Formula  Symmetry  Method  Result
SrAgTeF  P4/nmm  Boltzmann equation in r2SCAN+rVV10  proportion of κL due to wave-like phonon tunnelling at 300 K (Boltzmann equation, r2SCAN) 14.26 %; max-to-min anisotropy ratio of the phonon thermal conductivity at 300 K from r²SCAN BTE calculations 1.44; lattice thermal conductivity along the least conductive direction at 300 K (BTE, r2SCAN) 0.73 W/m-K; mean fractional phonon linewidth at T = 300 K from r²SCAN Boltzmann transport calculations 7.94 %; average lattice thermal conductivity at 300 K (r2SCAN+rVV10) 0.948 W/m-K
ordered Sr0.5Ca0.5O2  C2  Boltzmann equation in r2SCAN  proportion of κL due to wave-like phonon tunnelling at 300 K (Boltzmann equation, r2SCAN) 3.65 %; max-to-min anisotropy ratio of the phonon thermal conductivity at 300 K from r²SCAN BTE calculations 1.22; lattice thermal conductivity along the least conductive direction at 300 K (BTE, r2SCAN) 4.94 W/m-K; mean fractional phonon linewidth at T = 300 K from r²SCAN Boltzmann transport calculations 2.04 %; average lattice thermal conductivity at 300 K from the Boltzmann transport equation with r2SCAN 5.50 W/m-K